Simulation summary

InGaZnO4 (amorphous), O atom (bonded to 1 In, 1 Ga and 2 Zn; 3.59 Å from the defect) at an O vacancy (charge +2; the missing O was bonded to 1 In, 1 Ga and 2 Zn; nearest metals Zn at 1.9 Å, Ga at 2.1 Å, Zn at 2.5 Å, In at 3.0 Å and Ga at 3.1 Å); HSE06 on r2SCAN geometries (remark: such values missed their lab check; a learned potential made the glass); oxygen-17 quadrupolar coupling C_Q 2.66 MHz
amorphous In-Ga-Zn oxide (In:Ga:Zn = 2:1:2), O atom (bonded to 2 In, 1 Ga and 1 Zn; 3.45 Å from the defect) at an O vacancy (charge 0; the missing O was bonded to 2 In and 2 Zn; nearest metals In at 2.0 Å, In at 2.2 Å, Zn at 2.6 Å, Zn at 3.1 Å and In at 3.7 Å); r2SCAN meta-GGA (remark: such values missed their lab check; a learned potential made the glass; it may ionize in a larger cell); oxygen-17 quadrupolar coupling C_Q -0.70 MHz; EFG asymmetry parameter η 0.58
In2O3 (amorphous), O atom (bonded to 4 In; 3.06 Å from the defect) at interstitial H (charge +1; as a hydroxyl; nearest metals In at 2.5 Å, In at 2.6 Å, In at 2.7 Å, In at 2.8 Å and In at 3.0 Å); r2SCAN meta-GGA (remark: such values missed their lab check; a learned potential made the glass); oxygen-17 quadrupolar coupling C_Q 3.86 MHz; EFG asymmetry parameter η 0.22
amorphous 4:2:3 indium-gallium-zinc oxide, O atom (bonded to 1 In, 1 Ga and 2 Zn; to 1 In, 1 Ga and 1 Zn without the defect; 1.45 Å from the defect) at interstitial H (charge -1; as a hydroxyl; nearest metals Ga at 2.2 Å, Zn at 2.2 Å, Ga at 2.5 Å, Zn at 2.6 Å and In at 3.1 Å); r2SCAN meta-GGA (remark: such values missed their lab check; a learned potential made the glass; metals trap two of the electrons, and in HSE06 such forms are almost never as stable as charge +1; includes a lasting rearrangement of the glass); oxygen-17 quadrupolar coupling C_Q -2.62 MHz; EFG asymmetry parameter η 0.69
amorphous In-Ga-Zn oxide (In:Ga:Zn = 10:1:1), O atom (bonded to 3 In at 2.06 to 2.19 Å), defect-free, quenched sample 2; r2SCAN meta-GGA (remark: such values missed their lab check; a learned potential made the glass); oxygen-17 quadrupolar coupling C_Q 5.84 MHz; EFG asymmetry parameter η 0.39
amorphous 1:2:1 indium-gallium-zinc oxide, O atom (bonded to 1 Ga and 2 Zn at 1.88 to 1.95 Å), defect-free, quenched sample 4; LAK on r2SCAN geometries (remark: such values missed their lab check; a learned potential made the glass); oxygen-17 quadrupolar coupling C_Q 4.67 MHz
amorphous 3:1:2 indium-gallium-zinc oxide, O atom (bonded to 2 In and 1 Zn at 1.94 to 2.18 Å), defect-free, quenched sample 4; LAK on r2SCAN geometries (remark: such values missed their lab check; a learned potential made the glass); oxygen-17 quadrupolar coupling C_Q 2.12 MHz
amorphous oxide of In and Zn in the atomic ratio 5:1, O atom (bonded to 3 In; 3.89 Å from the defect) at interstitial H (charge -1; as H on metal; nearest metals In at 1.9 Å, In at 1.9 Å, Zn at 2.8 Å, Zn at 2.9 Å and In at 3.1 Å); r2SCAN meta-GGA (remark: such values missed their lab check; a learned potential made the glass; usually not the lowest form at this charge; includes a lasting rearrangement of the glass); oxygen-17 quadrupolar coupling C_Q 4.67 MHz; EFG asymmetry parameter η 0.15
amorphous 2:1:1 indium-gallium-zinc oxide, O atom (bonded to 2 In, 1 Ga and 1 Zn; 3.43 Å from the defect) at an O vacancy holding one H (charge +1; as H on metal; the missing O was bonded to 1 In, 1 Ga and 1 Zn; nearest metals Ga at 1.7 Å, Zn at 2.1 Å, In at 2.1 Å, In at 3.6 Å and In at 3.8 Å); HSE06 on r2SCAN geometries (remark: such values missed their lab check; a learned potential made the glass); oxygen-17 quadrupolar coupling C_Q 1.70 MHz